According to B3LYP-D4/C-PCM, the first transition state in the aqueous cleavage of the Ge-Ge bond of GeH(OH)2-GeH3 (a cluster model of germanium) by F⁻ with NH4⁺ (3 further explicit waters, etchant at 1 mol/L, its parts already together, direct path with no adduct; at this point: Ge-F forms and Ge-Ge breaks) has a d(Ge–Ge) for the bond to the leaving group of 3.374 Å, a magnitude of the unstable-mode frequency of 75 cm^-1, a d(Ge–F) of the forming bond of 1.803 Å and an angle between the incoming and leaving groups at the reaction center of 170 degrees.
According to B3LYP-D4/C-PCM, the third transition state in the aqueous cleavage of the Ge-Ge bond of Ge(GeH3)(OH)F-GeH3 (a cluster model of germanium) by water (3 further explicit waters, in pure water, associative path; at this point: H transfer) has a d(Ge–Ge) for the bond to the leaving group of 4.304 Å and a magnitude of the unstable-mode frequency of 896 cm^-1.